Simulation summary

C2 In1 Sn1 Ti4 [P-6m2], neutral Ti_In, supercell size: 32 atoms | HISS | N(E) within ~0.4 eV of E_F: 0.348 states/eV per atom
B2 Nb2 Ti1 [P4/mbm], (101) surface plane, d_slab = 11.5 Å | r²SCAN | surface energy σ: 3.32 J/m²
Al1 Ga3 In2 N6 [Pm] | GGA-PBEsol | computed bandgap: 0.78 eV
C1 W2 [P-31m], Sb_W, sublattice concentration 1/18 | rev-vdW-DF2 (remark: doubtful: it includes the strain energy of another functional's geometry) | energy of substitution: 4.02 eV
Bi2I5Br [P1] | r²SCAN+D3(BJ) | average distance d_avg from I to the 2 nearest atoms: 3.086 angstrom
Ag1 Hf1 In1 Pd1 [F-43m], Si_In, sublattice concentration 1/8 | MS0 | N(E) within ~0.4 eV of E_F: 0.355 states/eV per atom
S5 Se1 Sn2 Zr1 [Cm], isolated sheet, 1L nanosheet | LDA | harmonic mean of the directional hole effective masses: 0.253 m0
PtCd4 [I4/m] | r²SCAN | E_f: -0.19 eV/atom
Mo4 N5 W1 [P-6m2], P_N (site 3 of 3), sublattice concentration 1/20 | PBEsol+U | N(E) within ~0.4 eV of E_F: 0.535 states/eV per atom
Hf1 S2 Te2 Zr1 [C2/m] | r²SCAN+D3(BJ) | lattice parameter a: 14.34 angstrom | b lattice parameter: 3.793 angstrom | lattice constant c: 6.561 angstrom | D_calc: 5.933 g/cm3 | mean NN distance: 2.655 angstrom | ∠(a, c) of the conventional cell: 112.5 °
As1 Nb1 P2 Ta2 [Amm2] | GGA-PBEsol (remark: without LO-TO splitting) | highest Γ-point phonon frequency: 375 1/cm
Au3 Ba1 Bi3 [P6_3/m] | PET-MAD-S 1.6 (machine-learned potential) | elastic stiffness coefficient c44: 16.35 GPa | ν_VRH: 0.356 | longitudinal wave velocity of the polycrystalline aggregate: 2.328 km s⁻¹ | transverse sound velocity v_t of the polycrystalline aggregate: 1.100 km s⁻¹ | elastic Debye temperature θ_D: 120.4 K
TaMoN [P4/nmm], Hf substituting for Mo, 1 in 8 | r²SCAN+SOC | energy of substitution: 0.49 eV
Mo2SeTe3 [Cm] | rVV10 (remark: without LO-TO splitting) | highest Γ-point phonon frequency: 287 1/cm
Bi2 Cu1 Y1 [P4/nmm], (100) surface plane, d_slab = 9.0 Å | BLYP | computed bandgap: 0.00 eV
In2 Ir1 O6 [P4_2/mnm], (001) surface plane, d_slab = 14.7 Å | r²SCAN | mean NN distance: 1.962 angstrom | z_max − z_min of the slab's atomic positions: 12.77 angstrom | closest atom–atom distance: 1.878 angstrom
α-CuAlBr4 [P-42c] | r²SCAN | E_f: -1.12 eV/atom
Cr1 Mo1 Ta4 [P4/mmm], (110) surface plane, d_slab = 8.9 Å | r²SCAN | N(E) within ~0.2 eV of E_F: 0.895 states/eV per atom
Nb1 O5 V1 [Pnma], Ge_Nb, sublattice concentration 1/4 | HSE | computed widest band gap in the vicinity of the Fermi level: 3.143 eV | computed energy of the lowest unoccupied state relative to the highest occupied state: 0.000 eV
FeSi2 [P4/mmm], (110) surface, 5.7 Å film | r²SCAN | mean NN distance: 2.294 angstrom | z_max − z_min of the slab's atomic positions: 4.049 angstrom | closest atom–atom distance: 2.283 angstrom
Ga4 Rh5 Ta1 [P4/mmm], (110) surface plane, d_slab = 4.1 Å | HSE | computed bandgap: 0.00 eV
Ba2 Cu1 Sn4 Zn3 [C222], Ge_Sn (site 1 of 3), sublattice concentration 1/12 | BEEF-vdW (remark: doubtful: it includes the strain energy of another functional's geometry) | energy of substitution: 0.21 eV
Cu2HgGeS3Se [Cm] | r²SCAN (remark: doubtful: the gap is so narrow that the bands may be inverted) | electron effective mass m*: 0.06 m0
Ge2 Se1 Sn1 Te2 [Cm], (010) surface plane, d_slab = 8.4 Å | HSE03 | ionization energy: 4.66 eV